## amorphous In-Ga-Zn oxide (In:Ga:Zn = 1:3:6), Zn atom (bonded to 5 O at 1.94 to 2.14 Å), defect-free, quenched sample 1
HSE06 on r2SCAN geometries results
remark: such values missed their lab check; a learned potential made the glass
quadrupole coupling C_Q of ⁶⁷Zn: 7.7 MHz